First-principles data

barium manganese tantalum oxide (BaMnTaO₅) (C2/m) / r2SCAN+U / volume 12.8 Å³/atom
yttrium aluminum oxide (YAl₃O₆) (Pc) / r2SCAN / volume 9.4 Å³/atom
nickel aluminum oxide (NiAlO₂) (P2₁/m) / r2SCAN+U / volume 9.9 Å³/atom
Cr2SiOSe4 (C2/m) / r2SCAN+rVV10 / volume 21.4 Å³/atom
CsNiO2 (I-42d) / r2SCAN+U / volume 17.6 Å³/atom
calcium ruthenium oxide (Ca₃RuO₅) (P1̄) / r2SCAN / volume 13.1 Å³/atom
HfLaSbO₅ (P4/mmm) / r2SCAN+rVV10 / volume 17.2 Å³/atom
nickel tungsten oxide (Ni₂WO₆) (P312) / r2SCAN+U / volume 10.2 Å³/atom
lithium nickel boride (Li₂NiB₂) (P4/mbm) / PBEsol / volume 9.5 Å³/atom
Cu2Ga5O2N (R-3m) / r2SCAN / volume 12.2 Å³/atom
Cs₇LiSn₈ intermetallic (Pa3̄) / r2SCAN / volume 47.8 Å³/atom
SrGaSn5 (P1) / r2SCAN / volume 33.4 Å³/atom
lead bismuth telluride (PbBiTe₃) (R3̄) / r2SCAN+rVV10 / volume 36.2 Å³/atom
scandium gallium oxide (ScGaO₂) (P1̄) / r2SCAN / volume 13.8 Å³/atom
rubidium strontium beryllium hydride (Rb₂SrBeH₆) (P1̄) / r2SCAN / volume 16.0 Å³/atom
Ga₂TeF₄ (C2/c) / r2SCAN+rVV10 / volume 16.4 Å³/atom